Task: estimate the PBEsol result for the Ca atom adsorbed on Ca/Si-terminated CaSi<sub>2</sub>(10-11) (R-3m phase) (bulk-truncated surface, most stable termination) (remark: the same calculation in r2SCAN missed its lab check on pure metals' adatoms; a lower path may exist; uses lower magnetic states in which it wasn't relaxed; this ideal face wouldn't be stable in equilibrium).
Answer: migration energy barrier transverse to [010] 2.36 eV and activation energy for diffusion perpendicular to [010] (formation + migration), stoichiometric crystal at 300 °C 3.05 eV

Q: What does HSE06 give for migration of the gold interstitial in cubic diamond (C) (path: the lowest for long-range travel, charge -1)?
A: The activation barrier for hopping is 7.67 eV.

Q: What does r2SCAN give for the rhodium adatom on the Si termination of MnP-type RhSi(001) (bulk-truncated surface, most stable termination) (remark: this method missed its lab check on pure metals' adatoms; its lowest form is Si vacancy plus Si adatom plus Rh adatom; may depend on the cell's size; may not be converged with the cell's size; this ideal face wouldn't be stable in equilibrium)?
A: The migration barrier parallel to [010] is 0.70 eV, the E<sub>f</sub> + E<sub>m</sub>, diffusion ∥ [010], stoichiometric, 300 °C is 0.90 eV and the E<sub>saddle</sub> (along [010], relative to the unreconstructed defect) is 0.45 eV.

Task: estimate the optB86b-vdW on r2SCAN geometries result for magnesium diffusing by the vacancy mechanism in hexagonal TaSi<sub>2</sub> (P6<sub>2</sub>22, #180) (substitutional on the Si site, paired with V_Si) (remark: not checked against measurements; activation energies built on it missed their lab check).
Answer: E<sub>m</sub> along [001] 0.88 eV, upper bound on the 3D migration barrier 1.27 eV and highest saddle-point energy for solute jumps, relative to the most stable solute–vacancy pair 0.46 eV

Q: What does PBEsol on r2SCAN geometries give for migration of the cobalt interstitial in orthorhombic TiSi<sub>2</sub> (Fddd, #70) (lattice parameters a < b < c) (remark: not checked against measurements)?
A: The barrier to long-range 3D migration is 2.02 eV and the highest saddle-point energy along the Co diffusion path relative to bulk Co is 2.72 eV.

Q: What does RPBE give for diffusion of the Al vacancy along the coincidence interface of Al-terminated θ-CuAl2(001) with O-terminated α-quartz SiO2(0001) (lattices matched 3:5 by surface cells, in-plane rotation 15°, SiO<sub>2</sub> lattice strained to fit by 3.5% and -0.4%) (remark: the same calculation in r2SCAN missed its lab check; an idealized interface; may depend on the cell's width)?
A: The E<sub>m</sub> along [010] is 1.15 eV, the E<sub>m</sub> along [-100] is 1.15 eV, the lowest-direction migration energy relative to bulk is 0.64 eV and the migration barrier in the easiest direction minus the bulk's, plus the segregation energy is -0.82 eV.

Q: What does HSE06 give for diffusion of the interstitial H along the Σ13 (510)[001] symmetric tilt grain boundary in diamond-cubic Si (defect charge state +1) (remark: not checked against measurements; no finite-size charge correction)?
A: The E<sub>m</sub> along [001] is 0.91 eV, the E<sub>m</sub> along [1-50] is 0.92 eV and the lowest-direction migration energy relative to bulk is 0.41 eV.

Q: What does PBEsol give for Si on Hf's site paired with one Hf vacancy in Hf2Si (I4/mcm) (remark: the same calculation in r2SCAN missed its lab check on diffusion in compounds)?
A: The migration energy E<sub>m</sub> (∥ c) is 1.83 eV, the Q∥c (formation plus migration), stoichiometric crystal at 300 °C is 7.73 eV and the E<sub>m</sub> (∥ c) from the lowest metastable minimum on the path is 1.60 eV.

Q: What does r2SCAN give for the point defect V<sub>Al</sub> in monoclinic Al<sub>8</sub>Mo<sub>3</sub> (C2/m, #12) (angle between the a and c axes of 101°) (remark: this method missed its lab check on diffusion in compounds; the path runs obliquely to this direction)?
A: The migration energy E<sub>m</sub> (∥ c) is 1.15 eV and the Q∥c (formation plus migration), stoichiometric crystal at 300 °C is 3.28 eV.

Task: estimate the PBEsol result for Mo migration by the interstitial mechanism in wurtzite AlN (P63mc) (path: the lowest for long-range travel within one plane, charge +2) (remark: not checked against measurements).
Answer: activation barrier for hopping 2.17 eV and activation volume for migration (positive when the barrier increases with pressure) 0.5 Å^3

Task: estimate the PBEsol result for migration of the fluorine interstitial in C-type Sc<sub>2</sub>O<sub>3</sub> (path: the lowest for long-range travel, charge -1) (remark: not checked against measurements).
Answer: activation barrier for hopping 1.96 eV, activation volume for migration (positive when the barrier increases with pressure) 1.2 Å^3, strain derivative of the migration barrier for biaxial strain in the (001) plane (tensile positive), minimum over orientations -63 meV/%, strain derivative of the migration barrier for biaxial strain in the (001) plane (tensile positive), maximum over orientations 70 meV/%, smallest signed change in migration barrier per unit tensile strain over all orientations, uniaxial stress along [110] -24 meV/% and (∂E<sub>m</sub>/∂ε)_max over orientations, uniaxial stress along [110], tension positive 30 meV/%

Q: What does PBEsol give for Si_ad on Si/Zr-terminated C49-ZrSi<sub>2</sub>(001) (unreconstructed) (remark: the same calculation in r2SCAN missed its lab check on pure metals' adatoms; a lower path may exist; this ideal face wouldn't be stable in equilibrium)?
A: The migration energy barrier transverse to [100] is 1.92 eV and the diffusion barrier across [100] measured from the lowest-energy metastable state on the pathway is 1.68 eV.

Task: estimate the r2SCAN result for tantalum-vacancy-assisted migration of tantalum-site manganese in body-centered cubic Ta (path: the lowest for long-range travel).
Answer: activation barrier for hopping 1.09 eV

Q: What does r2SCAN give for diffusion of the O self-interstitial in bulk corundum Al2O3 (defect charge state -2) (remark: not checked against measurements; no finite-size charge correction)?
A: The barrier to migration is 0.52 eV.

Q: What does PBEsol give for Al on Ni's site paired with one Ni vacancy in orthorhombic Ni<sub>5</sub>Al<sub>3</sub> (Cmmm, #65) (a < b setting) (remark: the same calculation in r2SCAN missed its lab check on diffusion in compounds; a lower path may exist)?
A: The energy barrier for migration in the a direction, E<sub>m</sub> is 2.26 eV, the E<sub>a</sub> for diffusion ∥ a, including the formation energy, stoichiometric material at 300 °C is 3.64 eV, the migration energy along a, referenced to the lowest-energy metastable state on the migration path is 2.11 eV, the migration energy along the b axis is 2.26 eV, the activation energy for diffusion along b (formation + migration), stoichiometric crystal at 300 °C is 3.64 eV and the activation energy for b-axis migration, measured from the lowest-lying metastable configuration on the path is 2.11 eV.

Task: estimate the r2SCAN result for Nb_ad on Al-terminated D0_22-Al<sub>3</sub>Nb(110) (bulk-truncated surface, most stable termination) (remark: this method missed its lab check on pure metals' adatoms; its lowest form is Nb on Al's site plus Al adatom; may include the magnetism of the slab's underside; uses lower magnetic states in which it wasn't relaxed).
Answer: migration barrier parallel to [-110] 0.92 eV, E<sub>f</sub> + E<sub>m</sub>, diffusion ∥ [-110], stoichiometric, 300 °C 3.14 eV, saddle-point energy for migration along [-110] relative to the path's lowest metastable state 0.48 eV, migration energy barrier transverse to [-110] 1.47 eV, activation energy for diffusion perpendicular to [-110] (formation + migration), stoichiometric crystal at 300 °C 3.70 eV and diffusion barrier across [-110] measured from the lowest-energy metastable state on the pathway 1.04 eV

Q: What does RPBE give for Si on Ir's site paired with one Ir vacancy in orthorhombic IrSi (Pnma, #62) (remark: the same calculation in r2SCAN missed its lab check on diffusion in compounds; the perfect crystal would probably distort at 0 K; a lower path may exist; the crystal distorts easily, so it may depend on the cell)?
A: The energy barrier for migration in the a direction, E<sub>m</sub> is 2.92 eV, the migration energy along the b axis is 2.16 eV, the activation energy for b-axis migration, measured from the lowest-lying metastable configuration on the path is 1.71 eV and the migration energy E<sub>m</sub> (∥ c) is 2.78 eV.

Task: estimate the RPBE result for the osmium adatom on the Al termination of CsCl-type OsAl(100) (bulk-truncated surface, most stable termination) (remark: the same calculation in r2SCAN missed its lab check on pure metals' adatoms; uses lower magnetic states in which it wasn't relaxed).
Answer: saddle-point energy for migration relative to the initial site 1.73 eV and activation energy Q for diffusion, formation plus migration, at exact stoichiometry and 300 °C 3.41 eV

Q: What does r2SCAN give for diffusion of the Mo self-interstitial along the (114)[1-10] symmetric tilt grain boundary in C11b MoSi2 (remark: not checked against measurements; a path might leave an antisite behind; may depend on the cell's width)?
A: The E<sub>m</sub> along [22-1] is 2.58 eV, the lowest-direction migration energy relative to bulk is 1.00 eV and the migration barrier in the easiest direction minus the bulk's, plus the segregation energy is -4.61 eV.

Task: estimate the r2SCAN result for ruthenium diffusing by the vacancy mechanism in trigonal Nb<sub>2</sub>N (P-31m, #162) (substitutional on the Nb site, paired with V_Nb) (remark: not checked against measurements; a structure wasn't relaxed in its final electronic state; activation energies built on it missed their lab check).
Answer: E<sub>m</sub> in the (001) plane 2.90 eV, upper bound on the 3D migration barrier 3.45 eV and highest saddle-point energy for solute jumps, relative to the most stable solute–vacancy pair 2.85 eV

Task: estimate the HSE06 result for Ca migration by the interstitial mechanism in 4H-SiC (P63mc) (path: the lowest for long-range travel within one plane, charge +2) (remark: not checked against measurements).
Answer: activation barrier for hopping 2.84 eV

Task: estimate the PBEsol result for the Cu vacancy on Al-terminated C2/m CuAl(11-1) (most stable displacive 1×1 reconstruction found, indexed in the β = 125° cell) (remark: the same calculation in r2SCAN missed its lab check on pure metals' adatoms; a lower path may exist; another, rearranged cut of this plane is lower; this form of the face wouldn't be stable in equilibrium).
Answer: migration barrier parallel to [1-10] 1.52 eV and migration energy barrier transverse to [1-10] 1.66 eV

Task: estimate the RPBE result for the Ni adatom on Ni/Si-terminated fluorite NiSi2(331) (ideal cut, lowest-energy termination) (remark: the same calculation in r2SCAN missed its lab check on pure metals' adatoms; a lower path may exist; this ideal face wouldn't be stable in equilibrium).
Answer: migration barrier parallel to [-110] 1.33 eV, saddle-point energy for migration along [-110] relative to the path's lowest metastable state 1.18 eV and migration energy barrier transverse to [-110] 2.07 eV

Task: estimate the RPBE result for in-plane Rh-vacancy migration at the Σ3(112)[1-10] symmetric tilt GB in RhAl (CsCl type) (remark: not checked against measurements).
Answer: E<sub>m</sub> along [1-10] 2.58 eV, E<sub>m</sub> along [11-1] 3.17 eV, lowest-direction migration energy relative to bulk -0.61 eV and migration barrier in the easiest direction minus the bulk's, plus the segregation energy -0.74 eV

Q: What does PBEsol give for migration of the hydrogen interstitial in wurtzite GaN (path: the lowest for long-range travel within one plane, charge +1) (remark: not checked against measurements)?
A: The activation barrier for hopping is 0.80 eV.

Task: estimate the r2SCAN result for oxygen-vacancy-assisted migration of oxygen-site nitrogen in alpha-quartz SiO<sub>2</sub> (P3<sub>2</sub>21, #154) (path: the lowest for long-range travel along one line, charge -1) (remark: not checked against measurements).
Answer: activation barrier for hopping 4.63 eV

Q: What does r2SCAN give for Ru migration by the interstitial mechanism in WC (P-6m2) (remark: not checked against measurements)?
A: The E<sub>m</sub> in the (001) plane is 0.90 eV, the upper bound on the 3D migration barrier is 3.53 eV and the highest saddle-point energy along the Ru diffusion path relative to bulk Ru is 11.84 eV.

Task: estimate the RPBE result for Al_ads on Al-terminated D0_22-Al<sub>3</sub>Hf(101) (bulk-truncated surface, most stable termination) (remark: the same calculation in r2SCAN missed its lab check on pure metals' adatoms).
Answer: migration barrier parallel to [010] 0.24 eV, E<sub>f</sub> + E<sub>m</sub>, diffusion ∥ [010], stoichiometric, 300 °C 1.05 eV, migration energy barrier transverse to [010] 0.31 eV and activation energy for diffusion perpendicular to [010] (formation + migration), stoichiometric crystal at 300 °C 1.12 eV

Task: estimate the RPBE result for the Cu adatom on Al-terminated θ-CuAl2(211) (bulk-truncated surface, most stable termination) (remark: the same calculation in r2SCAN missed its lab check on pure metals' adatoms; a lower path may exist; this ideal face wouldn't be stable in equilibrium).
Answer: migration barrier parallel to [-111] 0.95 eV and migration energy barrier transverse to [-111] 1.12 eV

Q: What does rev-vdW-DF2 give for diffusion of the Sc vacancy along the coincidence interface of Al3Sc(111) with two sheets of graphene (matched at 3:16 surface cells, rotated by 30°, graphene strained by 1.8% and 1.8%) (remark: the same calculation in r2SCAN missed its lab check; an idealized interface)?
A: The E<sub>m</sub> along [10-1] is 1.65 eV, the E<sub>m</sub> along [-12-1] is 1.65 eV, the lowest-direction migration energy relative to bulk is -1.74 eV and the migration barrier in the easiest direction minus the bulk's, plus the segregation energy is -1.72 eV.

Q: What does RPBE give for gold-vacancy-assisted migration of gold-site tungsten in face-centered cubic Au (path: the lowest for long-range travel)?
A: The activation barrier for hopping is 1.49 eV.

Q: What does HSE06 give for Si migration by the interstitial mechanism in CuAu-I ordered InGaAs2 (P-4m2) (an ordered alloy, path: the lowest for long-range travel within one plane, charge +2) (remark: not checked against measurements)?
A: The activation barrier for hopping is 0.87 eV.